First-principles data

MgPt8 (I4/mmm); MACE-MPA-0 (machine-learned potential); formation energy: -0.26 eV/atom
Zr2Mo2CN3 (Imm2), -0.5% uniaxial strain along [010]; SOGGA; density of states within about 0.2 eV of the Fermi level: 0.458 states/eV per atom
triclinic Ag₃C₄CuN₄S₄ (P1); DFT-PBEsol; density: 3.809 g/cm³; mean distance to the nearest neighbour: 1.507 Å; lattice constant a: 5.832 Å; lattice constant b: 5.981 Å; lattice constant c: 7.818 Å; mean distance from the Cu site to its first shell of neighbours: 1.853 Å
tetragonal CuF₆Ta (P4₂/mcm); DFT-HSE06; elastic constant C33: 52.20 GPa; elastic constant C44: 2.64 GPa; Poisson's ratio (Hill average): 0.421; longitudinal speed of sound in a polycrystal: 2.779 km/s; transverse speed of sound in a polycrystal: 1.026 km/s; elastic Debye temperature: 145.3 K